Computed values

compound & case & functional & remark & result \\
\hline
Si dangling bond (three O back bonds) near the SiO$_{2}$/Si(001) interface (model 3) & 3.6 Å into the a-SiO$_{2}$ from interface 2 & HSE06 & one site in one model; shallow levels aren't counted & stable charge with the Fermi level at the VBM of Si 1 e; stable charge with the Fermi level at the CBM of Si 0.00 e \\
HfO$_{2}$ on indium-terminated (001) InP & model's 6 O atoms bonded to three Hf and one In in the amorphous HfO2 in a stack & PBEsol on HSE06 geometries & atoms' shifts narrowly missed their lab check; one small model of the interface & mean initial-state O 1s binding-energy shift (relative to the mean line inside the amorphous HfO2) 0.22 eV; lowest initial-state O 1s binding-energy shift (relative to the mean line inside the amorphous HfO2) -0.18 eV; highest initial-state O 1s binding-energy shift (relative to the mean line inside the amorphous HfO2) 0.44 eV \\